{"compound": "NiSi", "space_group": "Pnma, orthorhombic", "system": "point defect Fe_{Ni}", "method": "r²SCAN", "Bader charge of Fe [e]": -0.46, "magnetic moment of Fe [μB]": 0.0, "relaxation volume [Å³]": -0.8, "shortest Fe-Si distance [Å]": 2.23, "shortest Fe-Ni distance [Å]": 2.65}
{"compound": "Fe single atom on free-standing graphene with a V_C defect whose 3 nearest-neighbour atoms are substituted by N", "system": "in its adsorbed configuration", "method": "r2SCAN+rVV10", "Bader charge of Fe [e]": 1.11, "shortest Fe-N distance [Å]": 1.86}
{"compound": "one Fe atom on free-standing monolayer InSe with one Se vacancy in the upper face", "system": "where it lands from above", "method": "r2SCAN+rVV10", "Bader charge of Fe [e]": 0.40, "Hirshfeld moment of Fe [μB]": 2.69, "net spin moment [μB]": 2, "shortest Fe-Se distance [Å]": 2.32, "shortest Fe-In distance [Å]": 2.63}
{"compound": "Ge", "space_group": "Fd-3m, cubic", "system": "Fe in an interstitial site at the coherent twin boundary with (111) twin plane, in the q = 0 charge state", "method": "r2SCAN (VASP)", "Bader charge of Fe (on the lowest site in the fault) [e]": 0.2, "shortest Fe-Ge distance (on the lowest site in the fault) [Å]": 2.288, "Bader charge of Fe (far from the fault) [e]": 0.3, "shortest Fe-Ge distance (far from the fault) [Å]": 2.483, "relaxation volume (far from the fault) [Å³]": 5.4}
{"compound": "one Fe atom on unsupported monolayer h-BN with a four-atom pore (one B and its three neighbours missing)", "system": "in its adsorbed configuration", "method": "r2SCAN+rVV10", "Bader charge of Fe [e]": 0.37, "Hirshfeld moment of Fe [μB]": 2.25, "net spin moment [μB]": 2, "shortest Fe-B distance [Å]": 1.98}
{"compound": "single Fe atom on freestanding 1H-WS2 monolayer with an S divacancy formed by removing the top and bottom S atoms of one column", "system": "in its adsorbed configuration", "method": "r2SCAN+rVV10", "Bader charge of Fe [e]": 0.34, "Hirshfeld moment of Fe [μB]": 2.68, "net spin moment [μB]": 2, "shortest Fe-W distance [Å]": 2.50}
{"compound": "Al3Sc", "space_group": "Pm-3m", "system": "Fe on Sc's site at the superlattice intrinsic stacking fault on (111), with a shift of 1/3[-1-12]", "method": "r²SCAN", "Bader charge of Fe (on the site nearest the fault plane) [e]": -0.50, "distance from Fe to its nearest atom (on the site nearest the fault plane) [Å]": 2.667, "Bader charge of Fe (far from the fault) [e]": -0.32, "distance from Fe to its nearest atom (far from the fault) [Å]": 2.809, "relaxation volume (far from the fault) [Å³]": -9.1}
{"compound": "ZnO", "space_group": "P63mc, hexagonal", "system": "Zn-site Fe at an IDB* on the (10-10) plane, in the q = +1 charge state", "method": "r²SCAN", "Bader charge of Fe (on the site nearest the fault plane) [e]": 1.74, "distance from Fe to its nearest atom (on the site nearest the fault plane) [Å]": 1.892, "Bader charge of Fe (far from the fault) [e]": 1.74, "distance from Fe to its nearest atom (far from the fault) [Å]": 1.899}
{"compound": "one Fe atom on free-standing monolayer 1H-MoS2 with three empty S columns about one ring", "system": "where it lands", "method": "r2SCAN+rVV10", "Bader charge of Fe [e]": 0.29, "Hirshfeld moment of Fe [μB]": 3.15, "net spin moment [μB]": 4, "shortest Fe-Mo distance [Å]": 2.46}
{"compound": "IrAl", "space_group": "Pm-3m, cubic", "system": "Fe substituting for Ir at the (110) antiphase boundary, 1/2[1-11] shift, after a sideways translation away from the ideal geometry", "method": "r²SCAN", "Bader charge of Fe (on the site nearest the fault plane) [e]": -0.41, "distance from Fe to its nearest atom (on the site nearest the fault plane) [Å]": 2.578, "Bader charge of Fe (far from the fault) [e]": -1.07, "distance from Fe to its nearest atom (far from the fault) [Å]": 2.531, "relaxation volume (far from the fault) [Å³]": -4.3}
{"compound": "Au", "space_group": "Fm-3m, cubic", "system": "substitutional Fe solute on the Au site at a coherent (111) twin boundary", "method": "r²SCAN", "remark": "an electronic state is unsure", "Bader charge of Fe (on the site nearest the fault plane) [e]": 0.88, "distance from Fe to its nearest atom (on the site nearest the fault plane) [Å]": 2.855, "Bader charge of Fe (far from the fault) [e]": 0.88, "distance from Fe to its nearest atom (far from the fault) [Å]": 2.855, "relaxation volume (far from the fault) [Å³]": -3.5}
{"compound": "InN", "space_group": "P63mc, hexagonal", "system": "iron on an indium site at an I2-type (0001) stacking fault, in the q = 0 charge state", "method": "r²SCAN", "Bader charge of Fe (on the site nearest the fault plane) [e]": 1.52, "distance from Fe to its nearest atom (on the site nearest the fault plane) [Å]": 2.002, "Bader charge of Fe (far from the fault) [e]": 1.54, "distance from Fe to its nearest atom (far from the fault) [Å]": 1.992, "relaxation volume (far from the fault) [Å³]": -8.5}